Calculated properties

Zn8NbMn3 [P3m1, trigonal] (at 10 GPa) was studied in SOGGA, where its calculated band gap equals 0.00 eV.